First-principles data

DFT (r2SCAN) predicts that SrLaZnSbO6 in Pc has a calculated band gap of 3.29 eV. HSEsol gives Mg13GaTe7Se7 in R3 a calculated band gap of 1.08 eV. hybrid DFT (HSE06) predicts that Ca2OSe in Pmmm has a calculated band gap of 2.68 eV. hybrid DFT (HSE06) predicts that Ir3Te6S2 in R-3 has a calculated band gap of 0.00 eV. DFT (r2SCAN) gives Mn3FeSi4 in R3 a calculated band gap of 0.00 eV. hybrid DFT (HSE06) predicts that Ba6Sr4V6O25 in P3 has a calculated band gap of 3.84 eV. hybrid DFT (HSE06) predicts that double perovskite La2MgGeO6 has a calculated band gap of 6.00 eV. r²SCAN+rVV10 predicts that EuAg15CdIn15Se16S16 in P1 has a calculated band gap of 0.00 eV. DD-r²SCANH predicts that Li4MgO3 in R-3m has a calculated band gap of 9.00 eV. hybrid DFT (HSE06) predicts that SrMgSbF in P4/nmm has a calculated band gap of 1.68 eV. DFT (r2SCAN) predicts that Ir7Si17 in Fm-3m has a calculated band gap of 0.00 eV. hybrid DFT (HSE06) gives Hg3As4O12I2 in P-1 a calculated band gap of 2.14 eV.